Simulation summary

| crystal | case | functional | remark | binding energy Eb of the gallium 2p3/2 level with respect to the vacuum level of the surface without adsorbates (calibrated to one measured line) [eV] |
|---|---|---|---|---|
| InGaZnO4 (amorphous, 6.9 surface OH per nm²) | surface Ga atom (bonded to 5 O; 4.4 Å below the adsorbate-free surface's top heavy atom) beside reacted SiMe3Cl (split into C3H9Si (on O) and Cl (on In)), adsorbed at an areal density of 0.86/nm² | r2SCAN ΔSCF on r2SCAN+rVV10 geometries | its lab check passed, but had no case like this; one small patch, and a learned potential made the glass; the surface is metastable, as it has a lower form; its calibration, in a metal, may not carry over; other products may be lower | 1122.03 |